First-principles data

Formula & Space group & Method & Remark & Result \\
\hline
In2O3: In2O3 with 1 N and 2 H added, in charge state −1, structure 7d0199 & - & our DFT code (PBEsol) & - & energy relative to the starting structure -3.75 eV \\
SrSi$_4$O$_9$ & P-6c2 & r²SCAN & - & ΔH$_f$ -3.1 eV atom⁻¹ \\
10-micrometer layer of the 2H polytype of Ga$_3$InN$_4$ with 2 × 10¹⁶ dopant atoms/cm³ & - & Quantum ESPRESSO (PBE) & - & BV 211 V; peak electric field at breakdown 1.22 MV/cm; log10 tunneling leakage at breakdown 4.06 A/cm²; field for an electron ionization rate of 10⁴ cm⁻¹ 0.559 MV/cm \\
Tl7Sm6InSe14 & R-3, rhombohedral & r2SCAN+rVV10 & 4f moments left out & net spin moment 0.0 μB per atom \\